Simulation summary

Formula & Symmetry & System & Method & Remark & Result \\
\hline
the gas-phase reaction MoCl4(NCMe)2 + H2 → MoHCl3(NCMe)2 + HCl & - & NCMe: acetonitrile & transition-state theory on CCSD(T)//PBE0-D3(BJ) & not checked against measurements; oxidative addition wasn't searched & log10 of the reaction frequency per molecule (s⁻¹) in 100 Pa of co-reactant at 200 °C -10.1; log10 of the reaction frequency per molecule (s⁻¹) in 100 Pa of co-reactant at 300 °C -7.6; log10 of the reaction frequency per molecule (s⁻¹) in 100 Pa of co-reactant at 400 °C -5.8 \\
aqueous conversion of [Mn(C2H8N2)(OH)(H2O)2]⁺ (distorted trigonal bipyramidal, sextet, ligand bound by 2 amine N) to [Mn(C2H8N2)(OH)(H2O)4]⁺ (octahedral, sextet, ligand bound by 1 amine N) & - & balanced by liquid water; ligand, in any protonation state: ethylenediamine & ωB97M-V/SMD//B3LYP-D4 with no outer waters & not checked against measurements & standard free energy change ΔG° at 25 °C 24.6 kJ mol⁻¹ \\
gaseous GeS & - & name: germanium monosulfide & binary-encounter-Bethe (BEB) theory on G0W0 levels//ωB97X-D3(BJ) & not checked against measurements & E(σ$_{max}$) for electron-impact ionization 54 eV \\
amorphous InGaZnO4 of low density (5.24 g/cm³) & - & O atom (bonded to 3 In and 1 Zn; 3.53 Å from the defect) at interstitial H (charge +1; as a hydroxyl; nearest metals Zn at 2.4 Å, Zn at 2.4 Å, Zn at 2.7 Å, In at 2.8 Å and Ga at 2.9 Å) & HSE06 on r²SCAN geometries & such values missed their lab check; a learned potential made the glass; includes a lasting rearrangement of the glass & ¹⁷O C_Q -3.08 MHz \\
interstitial H near the interface of amorphous Al2O3 on SnO(001) & - & 5.3 Å into the SnO layer from interface 2, coordination 1 O (q = +1) and 2 Sn (q = -1) & TASK & one site in one model; the same calculation in HSE06 missed its lab check & +1/-1 trap level above the SnO valence band edge 0.37 eV \\
ZB indium monophosphide & - & H$_{i}$–N$_{P}$ complex, charge 0, C3v symmetry, atom: the defect's N, with 1 H and 3 In as neighbours & r2SCAN & - & largest principal self-force constant with all other atoms frozen 37.0 eV/Å²; on-site force constant along the intermediate principal axis (all other atoms fixed) 10.6 eV/Å²; self-force constant along the softest principal axis with the rest of the lattice frozen 10.6 eV/Å² \\
cubic boron nitride & - & Mg$_{B}$–C$_{N}$ complex, defect charge 0, point group C3v & PBEsol at r²SCAN's lattice & - & ⟨d(C–B)⟩ over 3 B neighbors of the defect C 1.547 Å \\
amorphous In-Ga oxide (In:Ga = 1:2) & - & Ga atom (bonded to 4 O at 1.83 to 1.91 Å) (the higher in coupling of 2 such), defect-free, quenched sample 3 & r2SCAN & such values missed their lab check; a learned potential made the glass & C_Q(⁷¹Ga) 24.8 MHz; EFG asymmetry parameter η 0.15 \\
titanium monosilicide (TiSi) & Pnma, orthorhombic & diffusion of interstitial P, ∥ [010], fastest axis & PBEsol + harmonic transition-state theory on rescaled r²SCAN geometries and vibrations & not checked against measurements; most of the impurity would be trapped at vacancies, so a measured diffusivity would be lower & log₁₀ D (D in m²/s) at 100 °C -27.5; log₁₀ D (D in m²/s) at 400 °C -18.3; log₁₀ D (D in m²/s) at 800 °C -14.0; diffusion E$_a$ (local Arrhenius slope, 400 °C) 1.54 eV; log10 D$_0$ (D$_0$ in m²/s, T = 400 °C) -6.7 \\
gas-phase ligand exchange Cu(dmap)2 + Zn(C2H5)2 → Cu(C2H5)(dmap) + Zn(C2H5)(dmap) & - & dmap: 1-dimethylamino-2-propoxide & PW6B95-D3(BJ)//ωB97X-D3(BJ) & not checked against measurements & H(products) − H(reactants) at 298 K 43.9 kJ mol⁻¹ \\
Cp loss from adsorbed molybdenocene dihydride, MoH2Cp2* → MoH2(Cp)* + (Cp)*, on O-precovered Mo(321) (10.8 O per nm²) & - & supercell area of 1.67 nm² & rev-vdW-DF2 & this method missed its lab check on clean surfaces' barriers; the saddle has no imaginary mode on a rigid slab & transition-state energy relative to the gas-phase reactant -2.07 eV; transition-state energy relative to that on the clean surface, both referenced to the gas phase 2.47 eV \\
the gas-phase protolysis RuCl4 + HI → RuCl3I + HCl & - & - & PBE0-D3(BJ)//ωB97X-D3(BJ) & the same calculation in ωB97M-V missed its lab check on transition metals' reaction enthalpies; a ground state's spin is unsure & H(products) − H(reactants) at 298 K -41.7 kJ mol⁻¹ \\
near-interface Ga_Hf in an a-HfO$_2$/a-In$_3$GaZn$_2$O$_8$ stack & - & 5.8 Å into the amorphous HfO2 from interface 1, at a site bonded to 6 O, Fermi level at the VBM of amorphous In3GaZn2O8, against α-Ga and hcp Hf & HISS & one site in one model; a hybrid's energy for a metal is a doubtful reference; not checked against measurements & formation energy for a defect charge of +1 6.09 eV; formation energy for a defect charge of 0 8.08 eV; formation energy for a defect charge of -1 8.80 eV \\
single Ge vacancy in the near-interface region of HfO$_2$ on (001)-oriented Ge & - & in Ge, d = 4.7 Å from interface 1 (top Ge(001) face/HfO$_2$), site CN = 4 (Ge) & HSE06 & one site in one model; not converged with the cell's size; this method missed its lab check & defect level (0/-1) above E$_V$ of germanium 0.10 eV; separation of the Ge conduction-band bottom from the 0/-1 charge-state transition level, E$_{CBM}$ − ε 0.57 eV; thermodynamic charge-state transition energy (0/-1) measured from the valence band top of amorphous HfO$_2$ 1.93 eV; thermodynamic transition level (0/-1), energy below the conduction band minimum of amorphous HfO$_2$ 3.63 eV; defect level (-1/-2) above E$_V$ of germanium 0.17 eV; separation of the Ge conduction-band bottom from the -1/-2 charge-state transition level, E$_{CBM}$ − ε 0.50 eV \\
unsupported (110) nanosheet of 4 cation layers taken from the Pbcn polymorph of GeO$_2$ (isostructural with α-PbO$_2$) & - & indexed with a = 4.3 Å, b = 5.3 Å, c = 4.8 Å, coverage of 2 H$_2$O per 33 Å² on each surface & r²SCAN+rVV10 & not checked against measurements & average bond distance in metal layer 1 counting inward from the surface (mean of top and bottom) 1.889 Å; average bond distance in metal layer 2 counting inward from the surface (mean of top and bottom) 1.890 Å \\
interstitial H near the GeO$_2$/Ge(001) interface & - & 0.3 Å deep in the amorphous GeO$_2$ measured from interface #2, number of bonds: 1 to O for charge +1 e, 1 to Ge for charge -1 e & r2SCAN & one site in one model; a metastable level in HSE06; its rebonding leaves an atom further out short of a bond; the same calculation in HSE06 missed its lab check & defect level (0/-1) above E$_V$ of germanium 0.17 eV \\
Ge dangling bond with mixed back-bonding (two Si, one Ge) near SiO$_2$-covered relaxed Si$_{0.5}$Ge$_{0.5}$(001) & - & 0.5 Å into the Si0.5Ge0.5 from interface 2, total charge +1, reaction: Ge-H + H in a bond of the channel → bare Ge + H2 & r2SCAN & one path at one site in one model; the reactants have a lower arrangement; the same calculation in HSE06 missed its lab check & reactant-state energy relative to the separated neutral dangling bond, H$_2$ gas molecule and hole at the top of the Si$_{0.5}$Ge$_{0.5}$ valence band -0.07 eV \\
hydroxylated m-ZrO$_2$(001) (7.5 μ-OH per nm²) & - & band of the rock of CH3 bonded to Si (mixed with the antisymmetric Si-C stretch of CH3 bonded to Si; bend of OH bonded to two Zr; the 3rd highest in wavenumber of 3 such; 2 modes per cell) at the reacting site after the step O-H* + SiMe3(NMe2) → O-SiMe3* + HNMe2, 1.1 nm² surface cell & rev-vdW-DF2 & such values missed their lab check in r2SCAN+rVV10; the product may have lower forms & intensity-weighted average harmonic wavenumber 682 cm-1 \\
bare rutile TiO2(110) & - & ordered monolayer of the sulfonic acid C6H6O3S (R-SO3H → RSO3* + H*, R = phenyl, H* on a surface anion) & BEEF-vdW on rev-vdW-DF2 geometries & not checked against measurements; sensitive to the slab's thickness; a small difference, which magnifies errors & incremental reaction energy per added molecule (2.61 → 3.49 nm⁻², negative if exothermic) -0.7 eV \\
adsorbed SiBr$_3$I on the silicon-terminated (210) surface of HfSi (indexed with b < c < a) & - & - & rev-vdW-DF2 & this method missed its lab check; an adsorbate has partly split; a pose with a barely broken bond is lower; some starts fell apart, so it may be short-lived & binding energy to the surface (negative if bound) -2.50 eV; ΔE$_{form}$ (ref. HBr(g), SiH$_4$(g), HI(g), H$_2$(g)) -5.40 eV \\
a-Ga-Zn-O (cation ratio Ga:Zn = 1:5) & - & Zn atom (bonded to 4 O; 2.98 Å from the defect) at interstitial H (charge -1; as a hydroxyl; nearest metals Zn at 2.4 Å, Zn at 2.5 Å, Zn at 2.6 Å, Zn at 2.6 Å and Zn at 2.8 Å) & HSE06 on r²SCAN geometries & such values missed their lab check; a learned potential made the glass; it may ionize in a larger cell; metals trap two of the electrons, and in HSE06 such forms are almost never as stable as charge +1; includes a lasting rearrangement of the glass & ⁶⁷Zn NQCC (C_Q) 20.4 MHz \\
layered hexagonal (held flat) Zn0.67Mg0.33O with uncompensated vacancies on 4.17% of the O sites & - & stress-free, one quasi-random Zn32Mg16O46 cell & PBEsol & not checked against measurements & lattice constant a 3.421 Å; lattice parameter c 4.368 Å \\
zinc-blende cadmium(II) telluride & - & Sb$_{Cd}$ defect & HSE06 & a charge may not be stable; a further charge may be stable & q$_{max}$ (stable charge states) 2 e \\
amorphous oxide with a metal composition of In:Ga:Zn = 1:1:2 & - & Zn atom (bonded to 4 O at 1.90 to 2.05 Å) (the higher in coupling of 2 such), pristine structure from quench run 7 & HSE06 on r²SCAN geometries & such values missed their lab check; a learned potential made the glass & ⁶⁷Zn NQCC (C_Q) 20.6 MHz \\
H–Si(100)(2×1) with one Si–H bond per dimer atom & - & C atom (in C8H11O2Si; bonded to H and 2 C; one of 5 alike) of the adsorbed product of the step Si-H* + SiPh(OMe)3 → Si-SiPh(OMe)2* + MeOH, areal coverage of 0.85 per square nanometer & PBEsol ΔSCF on r²SCAN+rVV10 geometries & not checked against measurements; the product may have lower forms; less sure, as electrons probably drifted into a level that the hole pulls down & core-level C 1s binding-energy shift (relative to C bonded to H and 2 C in gaseous SiPh(OMe)3, a mean over 2 such atoms) -0.87 eV \\
hafnium(IV) carbide (HfC) & Fm$\bar{3}$m, cubic & (111) surface plane, 16.1 Å thick slab, stepped cut, 6.56 × 6.56 Å surface cell, γ = 60°, C atom 2.31 Å below the topmost atom on one of the two faces & r2SCAN & r2SCAN probably overstates the clean faces' magnetism; may depend on the slab's thickness & partial charge from Bader analysis -2.12 e; minimum C-Hf distance 2.314 Å; atomic magnetic moment 0.03 μB \\
the reaction N2H4* → 2 NH2* on Ru(10-15) precovered with 8.9 NH per nm² & - & 1.35 nm² cell & RPBE//rev-vdW-DF2 & the layer rearranges into a higher form than its reference, and a lower one may exist; any barrier to entering the layer is left out & transition-state energy relative to the gas-phase reactant 0.98 eV \\
Al2O3 on Ge(001) & - & added N atom (bonded to 3 Ge at 1.90 to 1.92 Å; 1.2 Å into the Ge from the interface) at a Ge dangling bond (backed by three Ge) with N in place of the Ge (charge -2; 1.2 Å into the Ge from the interface) in a stack & r²SCAN ΔSCF on HSE06 geometries & atoms' shifts narrowly missed their lab check; one small model of the interface & Ge-VBM-referenced N 1s binding energy E$_b$ with single-line calibration to experiment 396.34 eV \\
V_O near the interface of orthorhombic HfO$_2$ with its (100) face on amorphous Al$_2$O$_3$ & - & 0.1 Å into orthorhombic HfO$_2$ from interface 2, site bonded to 1 Al + 2 Hf & r2SCAN & one site in one model; a metastable level in HSE06; includes a wider rearrangement of the stack; the same calculation in HSE06 missed its lab check & trap level E$_t$(-1/-2) referenced to E$_V$ of orthorhombic HfO$_2$ 4.56 eV \\
tantalum mononitride & P-6m2 & Au substitutional on N & r2SCAN & not checked against measurements; may not be converged with the cell's size & dissolution energy of Au with bulk Au and N$_2$ as reference states 12.23 eV \\
fluorinated ($\bar{1}$11) facet of m-HfO$_2$ carrying 18.3 F per nm² & - & one impact of a neutral 5 eV Cl atom, normal incidence, aim point 0.1 Å from the highest-lying Hf, line–atom distances 0.54 Å (F, 1.8 Å above top) and 0.10 Å (Hf, at top), 0 K slab, depth = distance below the highest host atom, negative when above & r²SCAN molecular dynamics & one trajectory, not a mean & projectile depth position (t = 104.8 fs) -2.15 Å; projectile depth position (t = 140.8 fs) -2.05 Å; projectile depth position (t = 249.6 fs) -2.85 Å; projectile depth position (t = 363.6 fs) -3.87 Å; projectile depth position (t = 441.6 fs) -4.47 Å; projectile depth position (t = 567.6 fs) -5.21 Å \\
solid C16H36N2O2Sb2 (SMILES CC(C)(C)[O][Sb]12=[Sb]([O]C(C)(C)C)([N]1C(C)(C)C)[N]2C(C)(C)C) & - & molecular crystal, space group P21/c, Z = 2 in the primitive cell & rev-vdW-DF2 & - & ρ 1.639 g cm⁻³; lattice parameter (unique axis) 8.701 Å; Γ-point frequency of the lowest optical branch 16 cm-1 \\